Computed values

Within r2SCAN+rVV10, C18H32N4O4 (P-1) is found to have a splitting of the top two valence bands of 0.00 eV. Within r2SCAN, RbAu4In2 (I4/mcm) is found to have a spectral width of the indefinite-permittivity range of 0.00 eV and an interband ε2 averaged over 800–2500 nm of 30.